Calculated properties

formula, space group, method, remark, CBM effective mass [mₑ]
Hf4N4SO, Cmmm, hybrid DFT (HSE06), doubtful, 0.34